Simulation summary

YPdAs in F-43m; DFT-LDA; electron effective mass m* 0.09 m0
Rb4HgSb2 in R-3m; GGA-PBEsol; electron effective mass m* 0.24 m0
Mg3HgS4 in Cmmm; DFT-LDA (remark: doubtful: the gap is so narrow that the bands may be inverted); electron effective mass m* 0.23 m0
Cs2RbInF6 in R-3; DFT-LDA; electron effective mass m* 0.50 m0